{"compound": "gallium aluminum nitride GaAlN₂", "space_group": "R3m, no. 160", "system": "at a pressure of 4.5 GPa", "method": "PBEsol+SOC", "electron effective mass [m₀]": 0.23}
{"compound": "β-LiAl", "space_group": "Fd-3m", "method": "PBEsol", "volume per atom [Å³ per atom]": 15.8}
{"compound": "alpha-Li₂O", "system": "+0.75% shear deformation between [001] and [110]", "method": "WC", "frequency of the lowest Γ-point optical mode (negative values denote imaginary frequencies) [1/cm]": 422.9}
{"compound": "sodium titanium selenide NaTiSe₂", "space_group": "R3̄m, no. 166", "method": "PBEsol", "magnetization M [μB/atom]": 0.12}